Computed values

* grain-boundary diffusion of Al along the Σ11 (113)[1$\bar{1}$0] symmetric tilt boundary of fcc Rh: DFT-r2SCAN (remark: this method missed its lab check) vacancy-mediated migration barrier of substitutional Al on Rh sites along [1$\bar{1}$0], as an Al–vacancy pair 0.87 eV, vacancy-mediated migration barrier of substitutional Al on Rh sites along [33$\bar{2}$], as an Al–vacancy pair 1.61 eV, Al interstitial(cy) migration barrier along [1$\bar{1}$0] 2.06 eV, Al interstitial(cy) migration barrier along [33$\bar{2}$] 2.13 eV